Computed values

| Formula | Space group | Case | Method | Remark | Energy of substitution [eV] |
|---|---|---|---|---|---|
| Cu2CdSnS3Se | Cm | Bi substituting for Sn, 1 in 4 | PET-OMat-S+D3(BJ) (machine-learned potential) | - | 1.11 |
| Zr3O | R-3c | Bi substitutional on Zr, 1 out of 24 | N12 | doubtful: it includes the strain energy of another functional's geometry | 1.01 |
| Cd3SbBr3 | Pm | Ga substituting for Cd (site 1 of 3), 1 in 12 | MACE-MPA-0+D3(BJ) (machine-learned potential) | - | 0.48 |
| M-type TaGdO4 | - | Re substitutional on Ta, 1 out of 4 | PET-OMat-S (machine-learned potential) | - | 5.82 |
| rhombohedral Sb | - | substitutional Ni atom, 1 out of 32 | AM05 | doubtful: it includes the strain energy of another functional's geometry | 0.97 |
| PdRhSc2 | P4/mmm | Li substitutional on Pd, 1 out of 8 | r²SCAN | - | 1.73 |
| SnZnAg2S3Te | P1 | As substitutional on S (site 2 of 2), 1 out of 15 | mBEEF | doubtful: it includes the strain energy of another functional's geometry | 1.39 |
| Co2CaP2 | P3_221 | Rh substitutional on Co (site 2 of 2), 1 out of 12 | BLYP | doubtful: it includes the strain energy of another functional's geometry | -0.25 |